Computed values

At the r2SCAN+rVV10 level, tetragonal AgGaSe2(101) covered by cubic TiN(100) (remark: this method failed a lab check: work of separation) shows a work of interfacial separation of 0.783 J m⁻².

At the r2SCAN+rVV10 level, a WSe2/Mo0.25W0.75Se2 heterobilayer shows an interface binding energy of 17.5 meV/Å², an interlayer distance of 3.55 angstrom and an interface dipole of -0.0222 eV.

At the r2SCAN+rVV10 level, cubic InSb(110) covered by cubic PtP2(110) shows a work of interfacial separation of 1.25 J m⁻², a shortest distance across the interface of 2.53 angstrom and an interface dipole of 0.956 eV.

According to r2SCAN+rVV10 with HSE06 band edges, monoclinic Nb2O5(100) covered by α-BiNbO4(010) has a valence band step from the substrate to the film of 0.682 eV and a conduction band step from the substrate to the film of 0.716 eV.

According to r2SCAN+rVV10 with HSE06 band edges, a CdCl2/ZrSeS heterobilayer (remark: this method failed a lab check: barrier for holes) has a valence band step from the top layer to the bottom layer of 2.65 eV.

According to r2SCAN+rVV10 with HSE06 band edges, Cu2WS4 on WSeS (remark: this method failed a lab check: barrier for holes) has a valence band step from the top layer to the bottom layer of 0.427 eV.

According to HSE06+SOC, an InAlN (18.75% In)/AlN heterostructure, coherently strained to (0001)-oriented GaN (remark: this method failed a lab check: barrier for holes) has a valence band step from the second layer to the first layer of 0.321 eV.

According to r2SCAN+rVV10, SiC(100) (F-43m) covered by cubic Sc2O3(100) has a shortest distance across the interface of 1.62 angstrom.

According to r2SCAN+rVV10, triclinic Bi4O7(010) covered by tetragonal Ga2Te5(100) has a work of interfacial separation of 0.378 J m⁻², a shortest distance across the interface of 3.00 angstrom and an interface dipole of 1.06 eV.

According to DFT-r2SCAN, tetragonal intermetallic NaPd4Cd8 (I4/mmm) has a computed bandgap energy of 0.00 eV.

At the r2SCAN+rVV10 with HSE06 band edges level, cubic Ge(100) covered by cubic PtP2(100) shows a valence band step from the substrate to the film of -0.665 eV and a conduction band step from the substrate to the film of 0.421 eV.

At the r2SCAN+rVV10 level, P-4m2 AlInAs2(100) [zincblende (110)] on I4/mmm Na2HgO2(110) shows a work of interfacial separation of 1.17 J m⁻², a shortest distance across the interface of 1.74 angstrom and an interface dipole of 2.66 eV.